Calculated properties

The reaction AsH3(g) + Cl* → AsH2* + HCl(g) (exchange with a surface group; the molecule's H atom bonds to the surface group's Cl atom, and the rest of the molecule stays on the surface) at a surface In atom on otherwise uncovered (110) surface of InSb (H adsorbed on a neighbouring Sb atom, 1.80 nm² slab cell) was studied in r2SCAN+rVV10, where its Bader charge on the reacting In atom in the transition state equals 0.74 e, its Bader charge on the reacting Cl atom in the transition state equals -0.55 e, its Bader charge on the reacting As atom in the transition state equals 0.22 e and its Bader charge on the reacting H atom in the transition state equals 0.18 e.

Within DD-PBE0 on HSE06 geometries, a nearest-neighbor Li_i–Y_Hf pair in m-hafnium oxide (charge +1, spin 1/2, about C1 symmetry, nucleus: Y with 7 O at 2.16 to 2.35 Å, part of the defect, 2.28 Å from the atom with the most spin) (remark: a lower, rearranged state exists; the isotropic part lacks core polarization) is found to have an A_iso(⁸⁹Y) of 3.65 MHz and an axial component b of the ⁸⁹Y hyperfine tensor (where A∥ = a + 2b) of -0.28 MHz.